First-principles data

When a neutral gallium-on-tellurium antisite defect (GaTe) in GaY4TeSe2 (No. 10) (32-atom cell, from the pure elements) is calculated with SevenNet-0 (machine-learned potential), the defect formation enthalpy ΔHf is 1.48 eV. We ran HLE17 on NiRh2O4 (I41/amd) (remark: doubtful: the run may have ended in a false, metastable or unconverged electronic or spin state) and found that its D(E) averaged from about 0.4 eV below to about 0.4 eV above EF is 0.432 states/eV per atom, its electron spin polarization in an energy window around EF is -97.89 % and its maximum atom-resolved spin moment is 1.441 Bohr magnetons. We ran PET-OMat-S+D3(BJ) (machine-learned potential) on a neutral carbon vacancy (VC) (site 3 of 6) in Si2C3 (No. 8) (50-atom cell, Si-rich) and found that its defect formation enthalpy ΔHf is 3.25 eV. When the (1 0 0) surface of Zn4Rh2Mg3 (No. 12) (4.2 Å film) is calculated with r²SCAN, the D(E) averaged from about 0.2 eV below to about 0.2 eV above EF is 0.504 states/eV per atom. We ran r²SCAN on a neutral indium vacancy (VIn) (site 2 of 2) in In2Zn3Ge3N8 (No. 35) (32-atom cell) and found that its D(E) averaged from about 0.4 eV below to about 0.4 eV above EF is 0.230 states/eV per atom. We ran HSE12s on AlCr (No. 129) and found that its D(E) averaged from about 0.4 eV below to about 0.4 eV above EF is 0.343 states/eV per atom. We ran r²SCAN on S substituting for Se in chalcopyrite CuInSe2 (I-42d) (1 in 16) and found that its substitution energy E_sub is -0.17 eV. When the (11-20) surface of ordered Zr0.5Ti0.5B2 (No. 191) (7.7 Å film) is calculated with PBEsol, the computed band gap is 0.00 eV. We ran r²SCAN on substitutional phosphorus on the selenium site (PSe) (site 2 of 2) in In2ZnS2Se2 (No. 1) (1 in 10) and found that its net μ_spin per cell is 1 Bohr magnetons and its maximum atom-resolved spin moment is 0.482 Bohr magnetons. We ran r²SCAN on a neutral Rh vacancy (site 1 of 2) in La5Rh2Au (Fmmm) (32-atom cell, from the pure elements) and found that its defect formation enthalpy ΔHf is 2.29 eV. When Mo substituting for W (site 1 of 3) in TaW3Se7Te (P3m1) (8.33% Mo) is calculated with rVV10 (remark: doubtful: the cells may be in different spin or electronic states, so their differences needn't come from the stated change), the D(E) averaged from about 0.4 eV below to about 0.4 eV above EF is 0.258 states/eV per atom. We ran SevenNet-l3i5 (machine-learned potential) on InPt6Mg5 (No. 71) and found that its compression modulus is 136 GPa. We ran rVV10 on MoNbS2Se2 (No. 8) and found that its D(E) averaged from about 0.2 eV below to about 0.2 eV above EF is 0.617 states/eV per atom, its G_Hill is 31.25 GPa, its polycrystalline Young's modulus (Hill) is 78.30 GPa and its isotropic Poisson ratio (VRH) is 0.253. We ran PBEsol+U on U4Te3O4 (I4/mmm) and found that its maximum atom-resolved spin moment is 1.966 Bohr magnetons. When the (11-20) surface of HgCd2Se2Te (No. 156) (6.6 Å film) is calculated with PBEsol, the electron affinity is 4.13 eV. When In2IrCoFe2Ti2 (No. 115) is calculated with PBEsol, the D(E) averaged from about 0.4 eV below to about 0.4 eV above EF is 0.478 states/eV per atom and the enthalpy of mixing ΔH_mix from the F-43m end members TiFeIrIn and TiFeCoIn is 2.646 meV/atom.